First-principles data

According to RPBE, a Ni monomer at a close-packed step on Mo(110) (remark: the same calculation in r2SCAN+rVV10 missed its lab check on metal adatoms) has a ΔE_ads at the bottom of the step, from the free atom (negative for exothermic adsorption) of -4.467 eV.